Formula; Space group; System; Method; Result
Cu2CdSnSe3Te; Cm; -1% (010) biaxial strain; r2SCAN; "energy relative to the unstrained cell 1.538 meV/atom; mean in-plane stress, positive in tension -0.947 GPa"
anhydrite (CaSO4); Cmcm; uniaxial [100] strain of +1.6%, laterally clamped; PBEsol; "energy relative to the unstrained cell 1.174 meV/atom; uniaxial stress, positive in tension 1.789 GPa"
Ta4NiIr7; C2/m; +2% biaxial strain in the (001) plane, other dimensions held; PET-OMat-S (machine-learned potential); "energy relative to the unstrained cell 24.20 meV/atom; mean in-plane stress, positive in tension 11.94 GPa"
Sc6WO12; R-3; +1.8% [1-100]/[0001] shear strain; PBEsol; "energy relative to the unstrained cell 1.081 meV/atom; shear stress 1.722 GPa"